Calculated properties

According to detailed balance with unit sticking on RPBE//rev-vdW-DF2, MoOI2(ads) on Mo(111) (remark: the same calculation in rev-vdW-DF2 missed its lab check on binding energies; a bond is so stretched that an adsorbate may be little more than its pieces) has a desorption rate constant at 200 °C, log10(k/s⁻¹) of -37.5, a desorption rate constant at 300 °C, log10(k/s⁻¹) of -27.7 and a desorption rate constant at 400 °C, log10(k/s⁻¹) of -20.8.
According to detailed balance with unit sticking on rev-vdW-DF2, HF adsorbed on Si-terminated hexagonal MoSi2(10-11) (remark: this method missed its lab check on binding energies) has a desorption rate constant at 200 °C, log10(k/s⁻¹) of 11.6, a desorption rate constant at 300 °C, log10(k/s⁻¹) of 11.9 and a desorption rate constant at 400 °C, log10(k/s⁻¹) of 12.1.
According to detailed balance with unit sticking on optB88-vdW//rev-vdW-DF2, cyclo[CH(SiH3)CHCHCHCH] adsorbed on Si/Ti-terminated C54-TiSi2(131) (axes a < b < c) (remark: the same calculation in rev-vdW-DF2 missed its lab check on binding energies) has a desorption rate constant at 200 °C, log10(k/s⁻¹) of -4.0, a desorption rate constant at 300 °C, log10(k/s⁻¹) of 0.1 and a desorption rate constant at 400 °C, log10(k/s⁻¹) of 2.9.
According to detailed balance with unit sticking on RPBE//rev-vdW-DF2, BH3(ads) on Ru(0001) (remark: the same calculation in rev-vdW-DF2 missed its lab check on binding energies) has a desorption rate constant at 200 °C, log10(k/s⁻¹) of -8.3, a desorption rate constant at 300 °C, log10(k/s⁻¹) of -3.9 and a desorption rate constant at 400 °C, log10(k/s⁻¹) of -0.8.
According to detailed balance with unit sticking on rev-vdW-DF2, (CH3)3CNH2(ads) on Ir(111) (remark: this method missed its lab check on binding energies) has a desorption rate constant at 200 °C, log10(k/s⁻¹) of 1.7, a desorption rate constant at 300 °C, log10(k/s⁻¹) of 4.4 and a desorption rate constant at 400 °C, log10(k/s⁻¹) of 6.3.
At the detailed balance with unit sticking on r²SCAN+rVV10//rev-vdW-DF2 level, Si-terminated PtSi(011) slab (axes b < a < c) carrying adsorbed SiO (remark: the same calculation in rev-vdW-DF2 missed its lab check on binding energies) shows a desorption rate constant at 200 °C, log10(k/s⁻¹) of -14.5, a desorption rate constant at 300 °C, log10(k/s⁻¹) of -9.1 and a desorption rate constant at 400 °C, log10(k/s⁻¹) of -5.4.
At the detailed balance with unit sticking on r²SCAN+rVV10//rev-vdW-DF2 level, CH3CH(CH3)NCCH2 on the mixed nickel/silicon-terminated NiSi (111) surface (remark: the same calculation in rev-vdW-DF2 missed its lab check on binding energies) shows a desorption rate constant at 200 °C, log10(k/s⁻¹) of -11.5, a desorption rate constant at 300 °C, log10(k/s⁻¹) of -6.1 and a desorption rate constant at 400 °C, log10(k/s⁻¹) of -2.3.
According to detailed balance with unit sticking on RPBE//rev-vdW-DF2, HCN* on Al-terminated Al3Ta(110) (remark: the same calculation in rev-vdW-DF2 missed its lab check on binding energies) has a desorption rate constant at 200 °C, log10(k/s⁻¹) of 11.3, a desorption rate constant at 300 °C, log10(k/s⁻¹) of 12.3 and a desorption rate constant at 400 °C, log10(k/s⁻¹) of 13.0.